clean Cu(111), Cl atom (bonded to Si) of intact adsorbed SiH3Cl, coverage 1.14 per nm²; PBEsol ΔSCF on r2SCAN+rVV10 geometries (remark: not checked against measurements; at best metastable, as a reacted form is lower); Cl 2p3/2 binding energy shift relative to Cl bonded to Si in gas-phase SiH3Cl (work function of the adsorbate-free surface added): -2.26 eV